## Si substituting for Hf paired with an O vacancy at the 180° domain wall on (010) in polar orthorhombic (Pca2₁) Hf₀.₅Zr₀.₅O₂, tetragonal pattern preserved, polar layers aligned, layered cation ordering along c, charge state 0, defect at (0, 0, 0) and (0.25, -0.25, 0.25) in the nonpolar parent cell, 3-fold coordinated O site, one defect per 53 Å² of wall area
LDA on r2SCAN+rVV10 geometries results
remark: not checked against measurements; the defect partly reverses its neighbours; the wall slides freely from some places
domain-wall binding energy of the defect (positive = bound): 0.792 eV